Simulation summary

Calculations on Hᵢ–Nb_Zr in baddeleyite (zirconium oxide) (charge 0, atom: Nb with 1 H at 1.71 Å and 7 O at 1.96 to 2.31 Å, part of the defect) with r²SCAN ΔSCF (remark: such values missed their lab check, which had only other elements) yield a Nb 3d XPS chemical shift vs. Nb on the Zr site (q = +1) of -1.15 eV, an initial-state Nb 3d binding-energy shift with respect to the Nb_Zr defect with charge +1 of -1.06 eV and a final-state component of the Nb 3d CLS (vs. Nb_Zr with q = +1) of -0.09 eV.
With r²SCAN+rVV10, we obtain for (111)-oriented polar orthorhombic ZrO₂ (space group Pca2_1) between short-circuited (0001)-oriented cobalt electrodes (6 cation planes thick, hcp Co strained to fit the film, abrupt single-domain model, polarization counted from cubic fluorite, at the interface that the polarization points toward) (remark: not checked against measurements; an electrode reconstructed) an out-of-plane separation Δz between the film's outermost cations and the electrode's terminating plane of 2.64 Å, a rumpling of the electrode's first atomic plane of 0.29 Å, a Bader charge per unit area of the electrode half nearer the interface of -0.15 e/nm², a mean magnetic moment in the electrode's first plane of 1.79 μB, a Bader atomic charge averaged over the film's outermost O atoms of -1.31 e and a max. height of film O above the film's terminating cation layer of 1.02 Å.
Calculations on Auᵢ in 4H-silicon carbide (P6₃mc) (4H stacking, Q = 0, electron spin 1/2, roughly C1 defect geometry) with HSE06 hybrid DFT (remark: this charge is never the stable one) yield a sum of Au atomic spin populations of 0.01 electrons, a sum of C atomic spin populations of 0.39 electrons and a sum of Si atomic spin populations of 0.61 electrons.
With r²SCAN+rVV10//rev-vdW-DF2, we obtain for the dissociation of adsorbed SiH₃Cl into adsorbed SiH₂Cl and H on CH₂CHCH₂-precovered Co/Si-terminated CoSi(100) (3.4 CH₂CHCH₂/nm²) (slab cell with a surface area of 1.17 nm²) (remark: the same calculation in rev-vdW-DF2 missed its lab check on clean surfaces' barriers; the layer rearranges into a higher form than its reference, and a lower one may exist; the slab's lower magnetic state isn't used) an activation energy of the reverse reaction from the separately adsorbed products of 0.88 eV, an apparent activation energy relative to the gas-phase reactant of -1.00 eV and a difference in gas-referenced transition-state energy between the covered and clean surfaces (covered − clean) of 0.40 eV.
Calculations on the reaction Rh(C2H4)2(acac)* → Rh(C2H4)2* + acac* on Rh(111) precovered with 23.5 B per nm² (1.57 nm² cell, acac: acetylacetonate) with r²SCAN+rVV10//rev-vdW-DF2 (remark: the same calculation in rev-vdW-DF2 missed its lab check on clean surfaces' barriers; the layer has a lower arrangement that the search missed; the surface itself rearranges; the search may have missed a lower arrangement of the layer; DFT didn't follow the whole path; the slab's lower magnetic state isn't used) yield an apparent activation energy relative to the gas-phase reactant of -1.72 eV and a difference in gas-referenced transition-state energy between the covered and clean surfaces (covered − clean) of 0.84 eV.
Calculations on an O atom (bonded to 3 In and 1 Ga; to 2 In and 1 Ga without the defect; 2.34 Å from the defect) at an O vacancy with two H 3.6 and 3.9 Å away (charge +2; as one H on metal and a hydroxyl; the missing O was bonded to 1 In and 3 Zn; the metals nearest to the vacant site are Zn at 1.7 Å, Zn at 2.2 Å, Zn at 2.2 Å, In at 2.5 Å and Zn at 3.0 Å) in amorphous mixed oxide of indium, gallium and zinc in the atomic proportions 2:1:3 with LAK on r²SCAN geometries (remark: such values missed their lab check; a learned potential made the glass) yield a ¹⁷O quadrupolar coupling constant C_Q of 2.59 MHz.
With rev-vdW-DF2, we obtain for the reaction AlH(CH3)2* → Al(CH3)2* + H* on Al/Rh-terminated RhAl(110) precovered with 7.9 CH3 per nm² (1.01 nm² cell) (remark: this method missed its lab check on clean surfaces' barriers; the surface itself rearranges; the layer rearranges into a higher form than its reference, and a lower one may exist) an activation barrier relative to the adsorbed reactant of 0.29 eV and an activation energy of the reverse reaction from the separately adsorbed products of 0.61 eV.
With PBE0-D3(BJ)//ωB97X-D3(BJ), we obtain for gaseous TeMe(NEt2) (name: (diethylamido)(methyl)tellurium) (remark: not checked against measurements) a vertical IP of 7.61 eV and an adiabatic electron affinity for forming the anion as weakly bound fragments of 0.49 eV.
Calculations on Pdᵢ in α-bismuth(III) telluride with r²SCAN+rVV10 with HSE06 band edges (remark: a lower state may be missing; a further charge may be stable; this method missed its lab check) yield an only stable charge state of 0.00 e.
With RPBE, we obtain for a Ge dangling bond (backed by two Ge and one O) near the interface of HfO2 on Ge(001) (0.4 Å into the Ge from interface 2, the lower (001) face of Ge against HfO2, total charge 0, reaction: Ge• + H2O → Ge-OH + H) (remark: one path at one site in one model; the released atom ends up bonded, not free; may include a change elsewhere in the stack; not checked against measurements) a relative energy of the final state (zero: separated neutral dangling bond and H₂O gas molecule) of 1.26 eV.
With rev-vdW-DF2//r²SCAN+rVV10, we obtain for a neutral Pb atom on Si's site in clean Si(001)-2×1 at an in-plane strain of +1.5% (in-plane supercell area 2.44 nm²) (remark: r2SCAN+rVV10 missed its lab check) an energy change on moving the atom from the ninth layer to the top layer of -1.73 eV, an E_seg(9→2), negative = favourable of -0.54 eV, an energy change on moving the atom from the ninth to the third layer, between dimer rows of -0.44 eV, an energy change on moving the atom from the ninth to the fourth layer, between dimer rows of -0.32 eV, a segregation energy to the 4th atomic layer from the 9th, under a dimer row (negative = energetically favored) of 0.07 eV and a segregation energy from layer 9 to layer 6, negative if favorable of -0.03 eV.
Calculations on Heᵢ in α-titanium (P6₃/mmc) (at the lowest point of the migration energy curve) with RPBE (remark: a rival form or path lies close; the same calculation in PBEsol missed its lab check) yield a trace of the relaxation volume tensor of 7.7 Å3.
Calculations on zb-Al₀.₆₇Sc₀.₃₃N:Mg,Si with Mg on 4.17% and Si on 4.17% of cation sites (σ = 0, single SQS configuration, Al₂₈Sc₁₆Si₂Mg₂N₄₈) with r2SCAN meta-GGA (remark: not checked against measurements) yield an a-axis length of 4.541 Å.
Calculations on CoAl (Pm-3m) (in uniaxial strain normal to (110), lateral lattice held) with r2SCAN meta-GGA (remark: run without spin, though a magnetic state lies lower at the highest stress; past the first instability in r2SCAN) yield a true stress at 15% tensile strain of 35.6 GPa, a true stress at 18% tensile strain of 38.0 GPa, a true stress at 21% tensile strain of 39.3 GPa, a true stress at 24% tensile strain of 39.7 GPa, a true stress at 27% tensile strain of 39.4 GPa and a true stress at 30% tensile strain of 38.6 GPa.
With r²SCAN+rVV10 on rev-vdW-DF2 geometries, we obtain for an ordered monolayer of the alkyne C10H18 (Ge-H* + R-C≡CH → Ge-CH=CHR*, R = octyl) on Ge(111) with a full monolayer of atomic H in atop positions (remark: this kind of calculation missed its lab check) a packing density with the lower energy per molecule (3.61 vs. 4.81) of 4.81 molecules/nm².
Calculations on Hᵢ–O_N in beta-silicon nitride (P6₃/m) (3-fold Si-coordinated N site, mean distance 1.74 Å, total magnetic moment 1 μB for q = -1 and 0 μB for q = -2, metastable configuration for q = -1) with HSE06 + one-dimensional multiphonon theory (remark: one charge is never the lowest (negative U); it has rearranged away from the named sites; the pair isn't bound at some charges; one vibration describes it poorly; such values missed their lab check badly, and real capture can be far faster) yield a direct multiphonon-emission cross section for conduction-band electron capture at 300 K, q = -1 of 1.5e-16 cm², a direct multiphonon-emission cross section for conduction-band electron capture at 150 K, q = -1 of 2.3e-17 cm², a direct multiphonon-emission cross section for conduction-band electron capture at 450 K, q = -1 of 3.3e-16 cm², an electron trapping coefficient at 300 K via direct multiphonon emission, trap charge state -1 prior to capture of 2e-09 cm³/s and an Ea of the electron capture cross section around 300 K, defect initially in charge state -1 of 0.06 eV.
With PBEsol ΔSCF on r²SCAN+rVV10 geometries, we obtain for a surface Ti atom (bonded to H and 8 Si, and to C and Si of the adsorbate; level with the adsorbate-free surface's top heavy atom) beside reacted SiMe3(OMe) (split into C3H9Si (on Si and Ti) and CH3O (on Ti)) on bare (001) surface of C54-TiSi₂ (areal coverage of 0.64 per square nanometer) (remark: its lab check passed, but had no case like this; the thin slab distorts; the surface is metastable, as it has a lower form; its calibration, in a metal, may not carry over; other products may be lower) a BE(Ti 2p3/2) relative to the Fermi edge with single-line experimental calibration of 453.82 eV.
With r²SCAN with a full core hole, we obtain for an O atom (neighbours Ga at 1.85 Å (which has 5 O), Zn at 1.88 Å (4 O), Zn at 1.95 Å (4 O)) in amorphous Ga-Zn oxide (Ga:Zn = 2:1) (defect-free, quenched sample 7, 1 eV broadening, energy scale calibrated to ZnO's measured peak) (remark: not checked against measurements; a learned potential made the glass) an O K-edge absorption cross section at the 1st of 4 peaks of 1.14 Mb, a peak absorption cross section at the oxygen K edge (2nd peak out of 4) of 0.92 Mb, a σ_abs at the 3rd of 4 O K-edge peaks of 0.54 Mb and an O K-edge absorption cross section at the 4th of 4 peaks of 0.41 Mb.
With r²SCAN + T-matrix and Boltzmann transport, we obtain for Pd_Zn in B4 zinc(II) oxide (1 × 10^20 defects per cm^3, each with charge +1 and 3 unpaired electrons, no scattering by free carriers, mean over crystal directions) (remark: this method missed its lab check on dopants that give free carriers; leaves out scattering by the defect's spin or reorientation) a κL (300 K, defect mass perturbation only) of 42.9 W/mK.
Calculations on Mg+W co-substituted rocksalt AlN (cation-site fractions: 6.25% Mg, 2.08% W) (σ = 0, single SQS configuration, Al₄₄Mg₃WN₄₈) with r²SCAN+rVV10 yield a mean Bader charge on Al atoms of 2.54 e, a mean Bader charge on Mg atoms of 1.72 e, a mean Bader charge on W atoms of 2.67 e and a mean Bader charge on N atoms of -2.49 e.
With PBEsol on HSE06 geometries, we obtain for Y_La–Ge_La in hexagonal lanthanum(III) oxide (P3̄m1) (charge 0, spin 1/2, about Cs symmetry, nucleus: O with 1 Ge at 1.92 Å, 2 La at 2.47 Å and 1 Y at 2.51 Å, 1.92 Å from the atom with the most spin) (remark: this charge is never the stable one) a Fermi contact hyperfine coupling a_iso of ¹⁷O of -89.5 MHz, an axial component of the ¹⁷O hyperfine tensor, (A∥ − A_iso)/2 of -18.9 MHz, an e²qQ/h for ¹⁷O of -4.43 MHz and a Voronoi atomic spin population ρ of 0.136 electrons.
Calculations on nitrogen on the oxygen site near the interface of a-HfO₂ on a-In₃GaZn₂O₈ (2.6 Å from interface 1 in a-In₃GaZn₂O₈, coordinated by 3 In and 1 Zn) with r2SCAN meta-GGA (remark: one site in one model; a metastable level in HSE06; the glass itself may hold the carrier; includes a wider rearrangement of the stack; the same calculation in HSE06 missed its lab check) yield a +2/+1 trap level above the valence band edge of amorphous In₃GaZn₂O₈ of 0.73 eV and a +1/0 trap level above the valence band edge of amorphous In₃GaZn₂O₈ of 0.56 eV.
Calculations on a single Mg adatom at a close-packed step on the Au(100) surface with transition-state theory on PBEsol with r²SCAN+rVV10's prefactor (remark: the same calculation in r2SCAN+rVV10 missed its lab check on barriers) yield a per-path rate constant for adatom hopping on the terrace at 25 °C of 15 s⁻¹, a per-path rate constant for adatom hopping on the terrace at 100 °C of 3200 s⁻¹, a per-path rate constant for adatom hopping on the terrace at 250 °C of 1.5e+06 s⁻¹ and a per-path rate constant for adatom hopping on the terrace at 400 °C of 4.4e+07 s⁻¹.
Calculations on V_B–Si_B in h-boron nitride (P6₃/mmc) (at the experimental lattice parameters, charge state 0) with r2SCAN meta-GGA yield a Bader charge on a single N atom at 3.9 Å from the defect centre of -2.23 e and a Bader charge on a single B atom at 3.9 Å from the defect centre of 2.21 e.
With r²SCAN+rVV10, we obtain for a surface Cu atom (bonded to 9 Cu, and to Sc of the adsorbate; level with the adsorbate-free surface's top heavy atom) beside intact adsorbed ScCp3 on Cu(111) (clean surface) (areal coverage of 1.14 per square nanometer) (remark: partly dissociated, with a bond stretched by over 18%) a d_min(Cu–Cu) of 2.46 Å, a maximum Cu–Cu bond length of 2.56 Å and a surface–adsorbate Cu–Sc bond length of 3.40 Å.
Calculations on As_N–As_N in α-gallium(III) nitride (charge +1, spin 1/2, about Cs symmetry, nucleus: Ga with 4 N at 1.95 to 1.96 Å, 3.31 Å from the atom with the most spin, mean of 2 alike) with DD-PBE0 on HSE06 geometries (remark: the isotropic part lacks core polarization) yield a ⁶⁹Ga isotropic hyperfine coupling of -6.85 MHz and an axial hyperfine coupling constant b of ⁶⁹Ga (with A∥ = a + 2b) of 0.85 MHz.
Calculations on a gain peak (mostly the bend of OH bonded to Hf and O) in the infrared difference spectrum (after less before, reacting groups only, field normal to the surface, 20 cm-1 line width) of the step O-HfCl3* + H2O2 → O-HfCl2(OOH)* + HCl (earlier: HfCl4 binds at O-H and loses Cl as HCl) on hydroxylated α-cristobalite SiO₂(101) (single silanols, 4.9 OH/nm²) (1.6 nm² per periodic cell) with r²SCAN+rVV10 (remark: such values missed their lab check in r2SCAN+rVV10; the product may have lower forms) yield a harmonic frequency of 1276 cm-1.
With r2SCAN meta-GGA, we obtain for C diffusion along the fcc Ir Σ3[11̄0](112) STGB (remark: this method missed its lab check) an E(substitutional C) − E(most stable C state there) of 0.97 eV and an energy of interstitial C above the most favourable C configuration there of 0.00 eV.
With r2SCAN meta-GGA, we obtain for Zn migration by the vacancy mechanism in IrAl (Pm-3m) (on Ir's site, paired with a vacancy of Ir) (remark: this method missed its lab check; the ideal crystal is unstable in this method; an upper bound) a Q at fixed vacancy concentration of 4.91 eV.
With DD-PBE0 on r²SCAN geometries, we obtain for an extra Ni atom in amorphous GeO2 (mean over cells' lowest sites) (remark: not checked against measurements; a learned potential made the glass; charge or spin leaves the guest in some cells; this method may prefer other sites) a (2+/3+) thermodynamic transition level above the valence band edge of 0.40 eV.
With r²SCAN on r²SCAN+rVV10 geometries, we obtain for a surface Mo atom (bonded to 10 Mo, and to 2 C and O of the adsorbate; 0.2 Å above the adsorbate-free surface's top heavy atom) beside the adsorbed product of the step CCTBA → CO* + C11H10Co2O5* (CCTBA dissociates at its Co-C bond) on Mo(110) (clean surface) (areal coverage of 0.89 per square nanometer) (remark: the product may have lower forms) a ground-state q_Bader(Mo) of 0.54 e and a final-state partial charge on Mo from Bader analysis, including the charge of the core hole of 0.08 e.
Calculations on a Zn atom (bonded to 4 O; 3.82 Å from the defect) at an O vacancy holding one H (charge +1; as H on metal; the missing O was bonded to 2 In and 2 Zn; nearest metals Zn at 2.0 Å, In at 2.1 Å, In at 2.1 Å, Ga at 3.7 Å and Ga at 3.7 Å) in amorphous In-Ga-Zn oxide (In:Ga:Zn = 5:1:6) with r2SCAN meta-GGA (remark: such values missed their lab check; a learned potential made the glass; includes a lasting rearrangement of the glass) yield a zinc-67 quadrupolar coupling C_Q of 18.8 MHz and a quadrupolar asymmetry of 0.67.